According to PET-MAD (a learned potential), the Ir Σ27(115) GB with P segregated to the large-volume substitutional site has an average segregation energy per defect of -1.19 eV and a grain boundary excess volume of 0.796 Å. According to PET-MAD (a learned potential), a Σ3(111) grain boundary in Mo, second form, with its roomy atom taken out and S for its tight atom has an average segregation energy per defect of -1.04 eV and a grain boundary excess volume of 0.816 Å. According to PET-MAD (a learned potential), a Σ3(111) grain boundary in Cu with C in hole 3 and its roomy atom taken out and its tight atom taken out, in a 2-fold cell has an average segregation energy per defect of -0.699 eV, a grain boundary energy (GBE) of 0.431 J/m² and a grain boundary excess volume of 0.637 Å. According to DFT-r2SCAN, a Σ7 twist (111) grain boundary in Cu with its roomy atom taken out, in a 2-fold cell has an average segregation energy per defect of -0.553 eV, a grain boundary energy (GBE) of 0.537 J/m², a grain boundary excess volume of 0.206 Å and a RA product of 0.1321 fΩ m². At the PET-MAD (a learned potential) level, a (11-23) ruthenium grain boundary doped with S interstitially in void 2 and substitutionally on the tightly packed Ru site shows an average segregation energy per defect of -0.947 eV and a grain boundary excess volume of 1.05 Å. At the PET-MAD (a learned potential) level, a (11-22) grain boundary in Ru with C in hole 2 shows an average segregation energy per defect of -0.0348 eV, a grain boundary energy (GBE) of 0.511 J/m² and a grain boundary excess volume of 0.343 Å. According to PET-MAD (a learned potential), the second configuration of the Cu Σ27(115) GB with interstitial S at site 3 has an average segregation energy per defect of -0.186 eV, a grain boundary energy (GBE) of 0.62 J/m² and a grain boundary excess volume of 1.13 Å. According to PET-MAD (a learned potential), a (10-11) grain boundary in Ru with O in hole 2 and O in hole 3 and O for its roomy atom and O for its tight atom, in a 6-fold cell has an average segregation energy per defect of -0.775 eV, a grain boundary energy (GBE) of -0.236 J/m² and a grain boundary excess volume of 0.487 Å. At the PET-MAD (a learned potential) level, a Σ11(332) grain boundary in Mo with C in hole 1 shows an average segregation energy per defect of -1.78 eV, a grain boundary energy (GBE) of 0.564 J/m² and a grain boundary excess volume of 0.347 Å. At the PET-MAD (a learned potential) level, a Σ5(210) grain boundary in Cu with O in hole 1 and O in hole 2, in a 2-fold cell shows an average segregation energy per defect of -0.994 eV, a grain boundary energy (GBE) of -0.144 J/m² and a grain boundary excess volume of 0.832 Å. According to PET-MAD (a learned potential), a Σ3(111) grain boundary in Mo with O in hole 1 and O in hole 3, in a 3-fold cell has an average segregation energy per defect of -1.86 eV and a grain boundary excess volume of 0.447 Å. According to PET-MAD (a learned potential), the ruthenium (20-23) grain boundary in its second configuration with one tight site vacant per 3-fold cell has an average segregation energy per defect of -0.874 eV, a grain boundary energy (GBE) of 1.90 J/m² and a grain boundary excess volume of 0.251 Å.